We ran PBE on a (110)-oriented AlN surface [F4̄3m, #216] (film 10.8 angstroms in thickness) and found that its ionization potential (IP) is 5.5 eV. Experimentally, AlN (P63mc) has an ionisation energy of 9.5 eV (air-exposed epitaxial film, unchanged after sputter and anneal, synchrotron ARUPS).
We ran r²SCAN on HfTi5Cr2N8 [I4/mmm] (remark: not the ground state) and found that its average DOS within approximately ±0.4 eV of the Fermi level is 0.391 states/eV per atom, its spin polarization ratio near the Fermi energy is 3.30 %, its largest atomic spin magnetic moment is 2.729 Bohr magnetons and its alloy formation enthalpy from the P4/mmm parent compounds Ti₃CrN₄ and Hf₃CrN₄ is 14.99 meV atom⁻¹.
When the (111) surface of antifluorite K2PtCl6 [Fm-3m] (5.8 Å film) is calculated with LDA, the surface energy γ is 0.2 J m⁻².
When a sheet of CuSnO₂ [P4mm, #99] (layer count 2) is calculated with vdW-DF-cx, the average DOS within approximately ±0.2 eV of the Fermi level is 0.388 states/eV per atom.
We ran r²SCAN on a (001)-oriented CoSbS surface [P2₁3, #198] (film 11.5 angstroms in thickness) and found that its ionization potential (IP) is 4.9 eV.
We ran PBEsol on the point defect v(Se)× (next to 3 Ag, 1 Ce and 2 Y) in Ag₂CeYSe₄ [C2/m, #12] (32-atom supercell) and found that its average outward movement of the atoms coordinating the defect site is -0.537 Å and its largest displacement of a host atom is 1.434 Å.
When a (112̄0)-oriented NiAs-type CrTe surface [P6₃/mmc, #194] (film 8.1 angstroms in thickness) is calculated with PBEsol, the average DOS within approximately ±0.4 eV of the Fermi level is 0.671 states/eV per atom, the spin polarization ratio near the Fermi energy is 36.56 % and the largest atomic spin magnetic moment is 3.381 Bohr magnetons.
When the point defect v(Si)× in CoNi₃Si₈ [Pm3̄m, #221] (supercell size: 24 atoms, reference: pure elements) is calculated with PBE, the formation energy is 1.4 eV.
We ran PBE on a sheet of ordered WS₀.₅Se₁.₅ [P2/m, #10] (layer count 2) and found that its ionization potential (IP) is 4.7 eV.
We ran PBE0@PBE on a (0001)-oriented corundum-type Ga₂O₃ surface (film 6.8 angstroms in thickness) and found that its calculated smallest direct gap is 5.296 eV. Measurements on bulk Ga2O3 (α (corundum), R-3c) find a smallest direct gap of 5.3 eV.
We ran r²SCAN on the point defect Bi(Hg) in MnHg₂S₃ [I4̄m2, #119] (site fraction 1/8) (remark: doubtful) and found that its cell spin magnetic moment is 0.033 Bohr magnetons and its largest atomic spin magnetic moment is 3.995 Bohr magnetons.
We ran PBEsol on a (112̄0)-oriented Li₂HCl surface [R3̄m, #166] (film 11.6 angstroms in thickness) and found that its separation of the film's two opposite outermost atomic planes is 10.64 Å and its minimum nearest-neighbour distance is 1.919 Å.